DFT results

crystal  case  theory  shortest bond from adsorbate Cl to surface Co [Å]  shortest bond from adsorbate S to surface Co [Å]  shortest bond from adsorbate O to surface Co [Å]
SOCl2 adsorbed on bare Co(0001)  coverage 1.19 per nm², reacted: split into S (on Co), O (on Co) and 2 × Cl (on Co), 1 S-O and 2 S-Cl bonds opened  r2SCAN+rVV10  2.31  2.18  1.85